DFT results

Y4CON2 (space group I4/mmm) was studied in r2SCAN, where its mean Bader charge (Y) equals 1.93 e, its mean Bader charge (C) equals -2.23 e, its mean Bader charge (O) equals -1.52 e and its mean Bader charge (N) equals -1.98 e.

Within r2SCAN, the Ba-Pt-Al compound BaPt₂Al (space group Pmmn, no. 59) is found to have a field gradient Vzz (Ba) of -13.9 ×10²¹ V/m², a field gradient's asymmetry (Ba) of 0.48, a quadrupole coupling size (Ba) of 79.4 MHz, a highest NQR line (Ba) of 41.2 MHz, a field gradient Vzz (Al) of 2.78 ×10²¹ V/m² and a field gradient's asymmetry (Al) of 0.08.

Within HSE06, the sodium lithium hafnium chloride NaLiHfCl₆ (space group P3̄1c, no. 163) is found to have a calculated band gap of 5.53 eV.

V5Mn4Rh (space group P4/mmm) was studied in r2SCAN, where its plasma frequency equals 3.91 eV, its rms Fermi velocity equals 3.67 ×10⁵ m/s, its resistivity times mean free path equals 14.1 ×10⁻¹⁶ Ω m², its lowest plasma frequency equals 3.78 eV, its highest plasma frequency equals 4.16 eV and its resistivity times mean free path along best axis equals 13.9 ×10⁻¹⁶ Ω m².

Within r2SCAN shifted to the HSE06 gap, Sc2TiO5 (space group Cmcm) is found to have a refractive index at long wavelengths of 2.02, an electronic permittivity of 4.08, a refractive index at 589 nm of 2.07, a birefringence at long wavelengths of 0.041, a birefringence at 589 nm of 0.044 and a Abbe number of 31.

the calcium iridium phosphide Ca₂Ir₁₂P₇ (space group P3̄, no. 147) was studied in r2SCAN, where its mean Bader basin volume (Ca) equals 11.5 Å³, its mean Bader basin volume (Ir) equals 16.7 Å³ and its mean Bader basin volume (P) equals 12.1 Å³.

LiCm2IrO6 (space group P21/c) was studied in r2SCAN, where its volume equals 11.9 Å³ per atom.

Within r2SCAN, the Sr-Ir-Sn compound SrIr₄Sn₆ (space group I4̄2m, no. 121) is found to have a resistivity times mean free path along worst axis of 91.7 ×10⁻¹⁶ Ω m².